Computed values

According to GGA-PBEsol, triclinic WSi$_5$C$_5$N (No. 1) (intermediate pair configuration) has a near-Fermi-level density of states (DOS, window half-width ≈ 0.4 eV) of 0.440 states/eV per atom and a defect–defect interaction energy (negative if attractive) of 0.026 eV.
At the r2SCAN meta-GGA level, an As substitutional on Ge (10-fold site) in monoclinic HfTi$_3$Ge$_2$Si$_6$ (No. 5) (1/6 substitution) shows a near-Fermi-level density of states (DOS, window half-width ≈ 0.4 eV) of 0.314 states/eV per atom.